Simulation summary

Calculations on Rh3Ir2Zn (P4/mmm) with r²SCAN yield an incompressibility of 266 GPa.
Calculations on triclinic GaTeSe2 (P1, No. 1) with r2SCAN+rVV10 yield an incompressibility of 22 GPa.
With r²SCAN, we obtain for tetragonal LaMg2Si2 (P4/mmm, No. 123) an incompressibility of 69 GPa.
With r²SCAN, we obtain for tetragonal BaLa4Cu5O12 (P4/m, No. 83) an incompressibility of 131 GPa.
With r²SCAN, we obtain for hilgardite-type Sr2B5O9Cl an incompressibility of 74 GPa.
With r²SCAN, we obtain for orthorhombic OsTe2 (Pnnm, No. 58) an incompressibility of 130 GPa.
With r2SCAN+U, we obtain for rhombohedral ScIn2VO6 (R3, No. 146) an incompressibility of 188 GPa.
With r²SCAN, we obtain for rhombohedral ScPd4Al3 (R-3m, No. 166) an incompressibility of 150 GPa.